Crystal	Space group	Functional	Remark	Result
LiGaS2	I-42d, No. 122	rSCAN	-	hole mass (harmonic mean over directions) 0.625 m_e
Cs5F4Cl	C2/m, No. 12	r2SCAN	doubtful	hole mass (harmonic mean over directions) 5.418 m_e
Ba4Pd3PtTe4	C2, No. 5	HISS	-	hole mass (harmonic mean over directions) 0.310 m_e; energy of mixing from BaPdTe and BaPtTe in the I41md structure 0.785 meV/atom
CsTlZrBr6	R3, No. 146	r2SCAN+rVV10	doubtful	hole mass (harmonic mean over directions) 3.158 m_e
BaGeP2	I-42d, No. 122	r2SCAN	-	hole mass (harmonic mean over directions) 0.406 m_e
Ba2SrPbPt2O6	Cm	PBEsol	-	hole mass (harmonic mean over directions) 1.604 m_e; shear modulus (Hill average) 44.97 GPa; Young's modulus (Hill average) 118.0 GPa; highest zone-centre vibration of the computed cell 607.0 cm⁻¹; energy of mixing from BaSrPtO3 and BaPbPtO3 in the C2/m structure -1.927 meV/atom; Poisson's ratio (Hill average) 0.311
LaY4LiS8	I-4, No. 82	PBEsol	-	hole mass (harmonic mean over directions) 0.616 m_e; shear modulus (Hill average) 41.08 GPa; Young's modulus (Hill average) 105.0 GPa; elastic constant C11 144.2 GPa; elastic constant C12 46.69 GPa; elastic constant C13 42.08 GPa
MgAu2SiSe4	Pmn21, No. 31	r2SCAN+rVV10+SOC	doubtful	hole mass (harmonic mean over directions) 0.588 m_e
Ba4Cd2BiAs3	Cm, No. 8	r2SCAN	-	hole mass (harmonic mean over directions) 0.266 m_e; highest zone-centre vibration of the computed cell 154.7 cm⁻¹; energy of mixing from Ba2CdBi2 and Ba2CdAs2 in the Cmc21 structure 8.921 meV/atom
Mg2In2S3Te2	P-3m1, No. 164	PBEsol+D3	-	hole mass (harmonic mean over directions) 0.258 m_e
CaMgTe2	R-3m, No. 166	PBEsol	-	hole mass (harmonic mean over directions) 0.321 m_e; shear modulus (Hill average) 26.63 GPa; Young's modulus (Hill average) 66.76 GPa; elastic constant C11 78.46 GPa; elastic constant C12 26.57 GPa
ordered WSe0.25Te1.75	Cm, No. 8	r2SCAN+rVV10	doubtful	hole mass (harmonic mean over directions) 1.254 m_e